Calculated properties

| Crystal | Symmetry | Case | Theory | Remark | Result |
|---|---|---|---|---|---|
| NaLiSe | F-43m, no. 216 | - | LDA | - | average electron effective mass 0.25 m_0 |
| V2H | C222, no. 21 | - | PBE | - | density of states within about 0.2 eV of the Fermi energy 0.692 states/eV per atom; Fermi velocity averaged over the Fermi surface 3.300 10⁵ m/s |
| Ti2Ni2InP | R3m, no. 160 | - | HSEsol | - | computed direct band gap 0.353 eV |
| NaBeSb | P6_3/mmc, no. 194 | -1.6% isotropic strain within the (0001) plane | SevenNet-0+D3(BJ) (machine-learned potential) | without LO-TO splitting | highest optical phonon frequency at Γ 412 cm-1 |